Simulation summary

Task: estimate the r²SCAN-D4/SMD//B3LYP-D4 result for the aqueous cleavage of the Si-Si bond of Si(SiH3)2(OH)-SiH3 (a cluster model of silicon) by water (6 further explicit waters, in pure water, associative path) (remark: this method missed its lab check).
Answer: Gibbs free energy of the second transition state (H transfer) relative to the separated reactants at 25 °C 84.4 kJ/mol

Q: What does LC-ωPBE-D3(BJ)/SMD//B3LYP-D4 give for the aqueous cleavage of the Si-O bond of Si(OH)2F-OH by HF2⁻ with NH4⁺ (with 3 extra water molecules treated explicitly, 1 mol L⁻¹ preassembled etchant, via an associative pathway) (remark: this method missed its lab check; in ωB97M-V/SMD it lies below a neighboring minimum, so is no barrier from that side)?
A: The Gibbs free energy of the second transition state (H transfer) relative to the separated reactants at 25 °C is 14.9 kJ/mol.

Task: estimate the LC-ωPBE-D3(BJ)/SMD//B3LYP-D4 result for Si–N bond cleavage by aqueous OH⁻ in the silicon nitride cluster model Si(NH2)3-NH2 (6 additional explicit H₂O, etchant at 1 mol L⁻¹, associative reaction path) (remark: this method missed its lab check; in ωB97M-V/SMD it lies below a neighboring minimum, so is no barrier from that side).
Answer: Gibbs free energy of the second transition state (H transfer) relative to the separated reactants at 25 °C 19.4 kJ/mol and free energy of the third transition state (Si-N bond breaking with hydrogen transfer) with respect to the isolated reactants at 25 °C 8.5 kJ/mol

Task: estimate the ωB97M-V/SMD//B3LYP-D4 result for the aqueous cleavage of the Si-O bond of Si(OH)2F-OSiH3 (a cluster model of SiO2) by OH⁻ (6 further explicit waters, etchant at 1 mol/L, associative path) (remark: this method missed its lab check; in ωB97M-V/SMD it lies below a neighboring minimum, so is no barrier from that side).
Answer: Gibbs free energy of the second transition state (H transfer) relative to the separated reactants at 25 °C 23.5 kJ/mol and ΔG‡ of TS3 (step with 2 H transfers) with respect to the separated reactants at 25 °C 22.7 kJ/mol

Q: What does PBE0-D3(BJ)/SMD//B3LYP-D4 give for the aqueous cleavage of the Si-O bond of Si(OSi(OH)3)2(OH)-OSi(OH)3 (a cluster model of SiO2) by water (helped by H3PO4) (3 additional explicit H₂O, etchant at 1 mol L⁻¹, associative reaction path) (remark: this method missed its lab check; in ωB97M-V/SMD it lies below a neighboring minimum, so is no barrier from that side)?
A: The Gibbs free energy of the second transition state (H transfer) relative to the separated reactants at 25 °C is 59.1 kJ/mol.